Computed values

[rev-vdW-DF2] Rh(CH2CHCH2)2(CH2CHCH) adsorbed on Rh(211): shortest adsorbate-surface Rh-Rh bond length = 2.67 Å, d_min(C–Rh), adsorbate C to surface Rh = 2.07 Å, d_min(H–Rh), adsorbate H to surface Rh = 1.93 Å, d_max(C-H) within the adsorbate = 1.15 Å, d_max(Rh-C) within the adsorbate = 2.24 Å, longest C-C bond length in the adsorbate = 1.47 Å